Computed values

| Compound | Space group | System | Theory | Remark | Result |
|---|---|---|---|---|---|
| Ti3Pt | Pm-3n | Zn substituting for Pt, 1 in 8 | r2SCAN+D3(BJ)+SOC | - | N(E) within ~0.4 eV of E<sub>F</sub> 1.114 states/eV per atom |
| CdAlAsSe(11-20) surface | R3m, no. 160 | t<sub>film</sub> = 4.1 Å | HSE06 hybrid DFT | - | mean distance to the closest neighbouring atom 2.429 Å; geometric slab thickness excluding atomic radii 2.549 Å; minimum nearest-neighbour distance 2.375 Å |
| Mg7Pt2Au2 | Imm2 | - | r2SCAN+D3(BJ) | - | N(E) within ~0.4 eV of E<sub>F</sub> 0.305 states/eV per atom |
| PtNi<sub>2</sub> | C2/m, no. 12 | - | r2SCAN meta-GGA | - | net magnetization 0.68 μB/atom |
| hafnium(IV) sulfide | - | two-dimensional (2D) nanosheet | HISS | - | computed max. energy gap near E<sub>F</sub> 2.601 eV; computed highest occupied to lowest unoccupied eigenvalue gap 2.601 eV |
| SrSiO3 | Pm-3m | H substituting for O, 1 in 24 | DFT-LDA | - | total magnetic moment per cell 0.973 Bohr magnetons; maximum site-projected spin moment 0.340 Bohr magnetons |
| Zn<sub>2</sub>HfO<sub>4</sub> | Imma, no. 74 | point defect V<sub>O</sub>[0] (next to 2 Hf and 2 Zn), 28-site supercell, all Δμ = 0 relative to the elemental phases | r2SCAN meta-GGA | - | formation energy E<sub>f</sub> 5.73 eV |
| TaW<sub>3</sub>Mo<sub>3</sub>N<sub>7</sub> | Cm, no. 8 | point defect Nb<sub>Mo</sub> (site 1 of 3), on 1 of 9 sublattice sites | DFT (PBEsol) | - | substitution energy E<sub>sub</sub> -1.76 eV |
| TiNi5 | Cmmm | - | EAM (force field) | - | G<sub>Hill</sub> 69.45 GPa; VRH Young's modulus 181.8 GPa; Poisson's ratio from the Hill-averaged bulk and shear moduli 0.309; polycrystalline longitudinal elastic wave velocity v<sub>l</sub> 5.582 km/s; polycrystalline shear wave velocity 2.936 km/s; Debye temperature Θ<sub>D</sub> from the average sound velocity 430.3 K |
| Tl<sub>2</sub>HgBr<sub>4</sub>(0 0 1) surface | C2/m, no. 12 | t<sub>film</sub> = 14.8 Å | HSE06 hybrid DFT | - | electron affinity (EA) 3.22 eV |
| ordered PbSbO<sub>2</sub>I<sub>0.5</sub>Cl<sub>0.5</sub> | Amm2, no. 38 | - | PBE0 | - | polycrystalline shear wave velocity 1.699 km/s; Debye temperature Θ<sub>D</sub> from the average sound velocity 203.5 K |
| TaVRuAl | F-43m | - | MS0 | - | maximum site-projected spin moment 2.294 Bohr magnetons |
| ordered Ge<sub>6.5</sub>Si<sub>0.5</sub>C | P1, no. 1 | point defect Pb<sub>Ge</sub> (site 2 of 13), on 1 of 26 sublattice sites | GFN1-xTB (tight binding) | - | computed highest occupied to lowest unoccupied eigenvalue gap 0.000 eV |
| ordered InSe<sub>0.5</sub>S<sub>0.5</sub> | - | point defect V<sub>In</sub>[0] (next to 1 In, 2 S and 1 Se) in a sheet, 32-atom supercell | DFT (PBEsol) | doubtful: the moment doesn't fit the electron count, so bands are partly filled on this k-mesh | total magnetic moment per cell 0.507 Bohr magnetons; maximum site-projected spin moment 0.074 Bohr magnetons |
| Nb2WMo3 | Cmmm | neutral Nb-on-W antisite, 36-atom cell | r2SCAN meta-GGA | - | N(E) within ~0.4 eV of E<sub>F</sub> 0.530 states/eV per atom |
| ordered HfSnS<sub>2.5</sub>Se<sub>1.5</sub> | Pm, no. 6 | - | rev-vdW-DF2 | - | E<sub>f</sub> -1.00 eV/atom |
| ScCuGe | P-62m, no. 189 | point defect In<sub>Ge</sub> (next to 6 Cu and 3 Sc), 5.56% In-doped | r2SCAN meta-GGA | - | lattice parameter a 6.508 Å; c 3.985 Å; average bond length at the dopant site (9 nearest neighbors) 2.713 Å; volumetric strain based on volume per atom 0.886 % |
| Ge<sub>6</sub>SiC | P1, no. 1 | point defect V<sub>C</sub>[0], 32-site supercell, all Δμ = 0 relative to the elemental phases | HSE06 hybrid DFT | doubtful: it includes the strain energy of another functional's geometry | formation energy E<sub>f</sub> -1.03 eV |
| AgAuAl2O4 | P-6m2 | (11-20) surface, 5.8 Å film | vdW-DF-C09 | - | ionisation energy 4.85 eV |
| CoAgCu<sub>2</sub>(11-20) surface | R3m, no. 160 | t<sub>film</sub> = 7.8 Å | HSE06 hybrid DFT | - | net magnetization 0.50 μB/atom |
| Mg<sub>2</sub>La<sub>8</sub>Ag<sub>4</sub>ZnCu | P2/m, no. 10 | - | PET-OMAD-S (machine-learned potential) | - | E<sub>f</sub> -0.27 eV/atom |
| Ti<sub>5</sub>Si<sub>4</sub> | P4<sub>1</sub>2<sub>1</sub>2, no. 92 | point defect Ga<sub>Si</sub> (site 2 of 2), on 1 of 16 sublattice sites | N12 | - | N(E) within ~0.4 eV of E<sub>F</sub> 0.698 states/eV per atom |
| TlCuMnSe<sub>2</sub> | I-4m2, no. 119 | point defect V<sub>Cu</sub>[0], 25-site supercell, all Δμ = 0 relative to the elemental phases | DFT (PBEsol) | not the ground state | formation energy E<sub>f</sub> -0.03 eV |
| Ba<sub>2</sub>NiF<sub>6</sub>(0001) surface | P-3m1, no. 164 | t<sub>film</sub> = 9.0 Å | r2SCAN+rVV10 | - | maximum site-projected spin moment 1.731 Bohr magnetons |
| Fe<sub>4</sub>Rh<sub>4</sub>Ni<sub>5</sub> | P-1, no. 2 | - | r2SCAN meta-GGA | - | N(E) within ~0.4 eV of E<sub>F</sub> 0.680 states/eV per atom; spin polarization around the Fermi energy -35.51 %; maximum site-projected spin moment 3.252 Bohr magnetons |
| Zr<sub>2</sub>S(11-20) surface | P-3m1, no. 164 | t<sub>film</sub> = 3.5 Å | r2SCAN meta-GGA | - | mean distance to the closest neighbouring atom 2.579 Å; geometric slab thickness excluding atomic radii 2.950 Å; minimum nearest-neighbour distance 2.579 Å |
| KNi<sub>2</sub>Sb<sub>2</sub>P<sub>2</sub> | Immm, no. 71 | - | MACE-MPA-0 (machine-learned potential) | - | G<sub>Hill</sub> 15.39 GPa; VRH Young's modulus 41.40 GPa; Poisson's ratio from the Hill-averaged bulk and shear moduli 0.345; polycrystalline longitudinal elastic wave velocity v<sub>l</sub> 3.688 km/s; polycrystalline shear wave velocity 1.796 km/s; Debye temperature Θ<sub>D</sub> from the average sound velocity 211.3 K |
| Ca2Cu4Si3P | P4mm | Se substituting for P, 1 in 4 | TM | doubtful: it includes the strain energy of another functional's geometry | substitution energy E<sub>sub</sub> 0.25 eV |
| Ruddlesden-Popper Sr3Fe2O6 | I4/mmm | Cd substituting for Fe, 1 in 8 | vdW-DF2 | not the ground state; doubtful | spin polarization around the Fermi energy -64.15 % |
| FeGe2 | I4/mcm | Sn substituting for Fe, 1 in 8 | r2SCAN meta-GGA | - | N(E) within ~0.4 eV of E<sub>F</sub> 0.420 states/eV per atom; spin polarization around the Fermi energy 0.14 %; total magnetic moment per cell 12.8 Bohr magnetons; maximum site-projected spin moment 2.444 Bohr magnetons |
| Ba<sub>2</sub>GaSi<sub>3</sub> | Fmmm, no. 69 | point defect Ga<sub>i</sub>[0], 24-atom supercell | WC | - | N(E) within ~0.4 eV of E<sub>F</sub> 0.528 states/eV per atom |
| LaNi<sub>2</sub>SnP | P4/nmm, no. 129 | - | SevenNet-0 (machine-learned potential) | - | E<sub>f</sub> -0.77 eV/atom |